First-principles data

crystal & space group & theory & remark & compression modulus [GPa] & lab value \\
\hline
TiRu3Al2 & Cmmm & PET-MAD-S 1.6 (machine-learned potential) & - & 193 & - \\
Pd₂Zn₅ & P4/mbm & GGA-PBEsol & - & 125 & - \\
chalcopyrite CdSiP₂ & - & GGA-PBEsol & - & 83 & bulk modulus = 97 GPa (chalcopyrite) \\
Mo2WNi3P3 & Amm2 & MACE-MPA-0 (machine-learned potential) & - & 298 & - \\
TiRhPtPd & P-1 & GGA-PBEsol & - & 246 & - \\
YTaO₄ & I4₁md & SevenNet-0 (machine-learned potential) & - & 171 & - \\
Co10NiPtAl4 & Imm2 & SevenNet-l3i5 (machine-learned potential) & - & 191 & - \\
RbHg₂InTe₄ & I222 & GGA-PBEsol & - & 15 & - \\
IrAuSn₄ & P4/mmm & PET-OMat-S (machine-learned potential) & - & 78 & - \\
RhPt₂Al₃ & P4/mmm & GGA-PBEsol & - & 205 & - \\
KInCl₃ & R3 & PBE0 & - & 16 & - \\
MgHg2Te3 & Cc & PET-OMat-S+D3(BJ) (machine-learned potential) & - & 38 & - \\
MnPt5 & C2/m & PET-OMat-S (machine-learned potential) & not the ground state & 172 & - \\
NaH & Fm3̄m & CHGNet 0.3.0 (machine-learned potential) & - & 33 & bulk modulus = 19 GPa (NaCl) \\
Ba2Au2SnAs & P-6m2 & MACE-MPA-0 (machine-learned potential) & - & 41 & - \\
Ti6CuAlGa & P-6 & r²SCAN & - & 130 & - \\